Simulation summary

Pt9In2Bi (P4/mmm) / r2SCAN (remark: metallic, and in good metals electrons carry most of the heat) / bulk over shear modulus 3.49 / longitudinal sound speed 3.96 km/s / transverse sound speed 1.80 km/s / mean sound speed 2.03 km/s / Debye temperature 237 K / minimum lattice thermal conductivity 0.65 W/(m K)